Simulation summary

formula & symmetry & system & functional & remark & result \\
\hline
Os & P6$_3$/mmc, hexagonal & potassium diffusion via vacancies, on Os's site, paired with a vacancy of Os & r2SCAN & - & Bader charge of K (at the transition state) 0.51 e; magnetic moment of K (at the transition state) 0 μB; relaxation volume (at the transition state) 6.6 Å³; shortest K-Os distance (at the transition state) 2.65 Å \\
Ti$_2$AlN & P6$_3$/mmc, hexagonal & potassium substitutional on aluminum & r2SCAN & - & Bader charge of K 0.37 e; magnetic moment of K 0 μB; relaxation volume 11.9 Å³; shortest K-Ti distance 2.89 Å; shortest K-Al distance 3.09 Å \\
an extra K atom in amorphous HfSiO4 & - & charge +1, mean over cells & r2SCAN & a learned potential made the glass & Bader charge of K (at the start of migration) 0.91 e; net spin moment (at the start of migration) 0.0 μB; distance from K to its nearest atom (at the start of migration) 2.73 Å; strain energy of the glass (at the start of migration) 0.22 eV \\